First-principles data

## Ti(CH3)Cl3 + AlH(CH3)2 → TiH(CH3)Cl2 + Al(CH3)2Cl (gas-phase ligand exchange)
collision-limit rate theory on ωB97M-V//ωB97X-D3(BJ) results
remark: not checked against measurements; no saddle was found, and the real rate may be far lower
upper bound on log10(k∞/cm³ molecule⁻¹ s⁻¹) at 100 °C: -10.2
upper bound on log10(k∞/cm³ molecule⁻¹ s⁻¹) at 200 °C: -9.9
upper bound on log10(k∞/cm³ molecule⁻¹ s⁻¹) at 300 °C: -9.7
upper bound on log10(k∞/cm³ molecule⁻¹ s⁻¹) at 400 °C: -9.6

## Ti5Si3 (pentatitanium trisilicide) (space group No. 193), S interstitial migration
PBEsol on rescaled r²SCAN geometries results
remark: not checked against measurements; a lower path may have been missed
migration energy for three-dimensional diffusion excluding zero-point energy: 6.11 eV
energy barrier to diffusion in 3D with zero-point vibrational energy from r2SCAN: 6.09 eV

## β-phase Si3N4(10-10) with 4.5 NH2 and 4.5 NH per nm² and 3.0 HF per nm² adsorbed on it, 1.32 nm² cell
r²SCAN+rVV10 results
mean net atomic charge (Bader) before modification, surface Si that gains 1 added F neighbours: 3.21 e
Q_Bader (mean, after modification) of surface Si bonded to 1 added F: 3.26 e
initial mean bond distance to back-bonded N neighbors, intact bonds, for surface Si that takes up 1 added F: 1.733 Å
mean bond distance from surface Si carrying 1 added F to its back-bonded N neighbors, intact bonds, after modification: 1.710 Å

## amorphous ternary oxide containing indium and gallium in a mole ratio of 1 to 2, O atom (bonded to 3 Ga at 1.88 to 1.93 Å), defect-free, quenched sample 6
LAK on r²SCAN geometries results
remark: such values missed their lab check; a learned potential made the glass
¹⁷O QCC (C_Q): 5.79 MHz

## a single W adatom at a B step (with a triangular microfacet) of Re(0001)
transition-state theory on PBEsol with r²SCAN+rVV10's prefactor results
remark: the same calculation in r2SCAN+rVV10 missed its lab check on barriers; the prefactor is assumed, and may be tenfold off
exchange rate per path for step descent at 25 °C: 0.0076 s⁻¹
exchange rate per path for step descent at 100 °C: 6.1 s⁻¹
exchange rate per path for step descent at 250 °C: 12000 s⁻¹
exchange rate per path for step descent at 400 °C: 850000 s⁻¹

## TaC (tantalum monocarbide) (space group No. 225), Re-on-Ta substitution (Re_Ta)
PBEsol on r²SCAN geometries results
remark: not checked against measurements
dissolution energy of Re with elemental bulk Re and Ta as reference states: 2.87 eV

## corundum (aluminium oxide), N-Mg pair (N_O–Mg_Al), charge +2
DFT-r2SCAN results
Bader charge of one O atom 2.7 Å from the defect center: -1.65 e
Bader charge of one O atom 2.8 Å from the defect center: -1.68 e
Bader charge of one O atom 2.9 Å from the defect center: -1.67 e
Bader charge of one Al atom 2.9 Å from the defect center: 2.49 e
Bader charge of one O atom 3.0 Å from the defect center: -1.67 e
Bader charge of one O atom 3.1 Å from the defect center: -1.65 e

## adsorbate-free Ru(0001), C atom (bonded to 3 H and Si) of intact adsorbed SiMeCl3, coverage 0.99 per nm²
RPBE ΔSCF on r²SCAN+rVV10 geometries results
remark: its lab check passed, but had no case like this; at best metastable, as a reacted form is lower
C 1s core-level binding energy (CLBE, Fermi-level reference, aligned to one measured peak): 284.74 eV

## cubic boron monoarsenide (space group No. 216), Ni interstitial defect (Ni_i), in the lowest form on its migration path
DFT-r2SCAN results
remark: not checked against measurements
triply degenerate eigenvalue of the elastic dipole tensor (q = 0, > 0 for dilatation of the crystal): 7.0 eV

## amorphous ternary oxide containing gallium and zinc in a mole ratio of 1 to 2, O atom (neighbours Ga at 1.82 Å (which has 4 O), Zn at 1.95 Å (4 O), Zn at 1.96 Å (4 O)), defect-free, quenched sample 5, 1 eV broadening, energy scale calibrated to ZnO's measured peak
r²SCAN with a full core hole results
remark: not checked against measurements; a learned potential made the glass
X-ray absorption cross-section σ at O K-edge peak 1 of 2: 1.20 Mb
O K-edge absorption cross section at the 2nd of 2 peaks: 0.51 Mb

## amorphous ternary oxide containing gallium and zinc in a mole ratio of 2 to 1, Ga atom (neighbours O at 1.85, 1.86, 1.90 and 1.92 Å; nearest metal Ga at 2.87 Å; 1.82 Å from the defect) at an O vacancy (charge +2; the missing O was bonded to 2 Ga and 1 Zn; nearest metals Ga at 1.8 Å, Zn at 2.3 Å, Ga at 2.4 Å, Ga at 3.1 Å and Ga at 3.1 Å)
DFT-r2SCAN results
remark: not checked against measurements; a learned potential made the glass; without the cell's charged background, about 0.2 eV higher per unit of positive charge; with the core hole its sign may differ
ΔEB(Ga 1s, initial state) with respect to the pristine-film Ga average: 0.89 eV
Ga 1s binding energy shift without final-state effects, relative to the same atom in the absence of the defect: 0.76 eV

## heavily Te-doped GaAlAs2 (P-4m2) with 3.12% substitution on the As sublattice (6.8×10²⁰ cm⁻³), ordered alloy, periodic array of neutral dopants, at the undoped r2SCAN lattice, no spin-orbit coupling
HSE06 on r²SCAN geometries results
remark: not checked against measurements
doping-induced energy shift of the bottom level of the split CB edge manifold: -0.063 eV
spectral weight of the lowest sublevel of the split CBM: 86 %
change in energy on doping of the second-lowest level arising from the conduction band edge splitting: -0.001 eV
fraction of conduction-band-edge spectral weight in the second lowest of the split levels: 13 %

## α-cristobalite SiO2(101) with 4.9 single silanols per nm², reaction O-H* + SnMe(NMe2)3 → O-Sn(NMe2)3* + CH4 (first ligand exchange), 1.63 nm² cell
RPBE//r²SCAN+rVV10 results
remark: r2SCAN+rVV10 missed its lab check on barriers; a barrierless path may exist
forward barrier from the adsorbed state: 1.76 eV
energy of the activated complex with the isolated reactants taken as zero: 1.50 eV
activation barrier for the reverse reaction, starting from the adsorbed products: 2.17 eV

## HfZrO4 (hafnium zirconate) (space group No. 7), S-on-O substitution (S_O), on the O site with 1 Hf + 2 Zr neighbours at a mean 2.11 Å, net spin 0 μB at charge 0 and 1 μB at charge -1, in a metastable form at charge 0
DFT-HSE06 results
remark: from an extrapolated curve; such values missed their lab check
Franck–Condon relaxation energy in charge state -1 after a vertical transition from charge state 0: 0.60 eV
SHR in charge state -1, from the geometry of charge state 0: 13

## GaP (F-43m) with C on 3.12% of the Ga sites (7.7×10²⁰ cm⁻³), periodic array of neutral dopants, at the undoped r2SCAN lattice, no spin-orbit coupling
TASK on r²SCAN geometries results
remark: not checked against measurements
change in VBM energy due to doping, with the host atom cores as reference: -0.014 eV
spectral weight retained by the valence band edge: 96 %
C share of the VB edge: 0.4 %
minority-spin VBM minus majority-spin VBM: 0.012 eV

## the gas-phase silylation MoO2I2 + SiHCl3 → MoO2(SiCl3)I + HI
PBE0-D3(BJ)//ωB97X-D3(BJ) results
remark: not checked against measurements
activation enthalpy ΔH‡ at 298 K for the singlet pathway from isolated reactants: 149.8 kJ/mol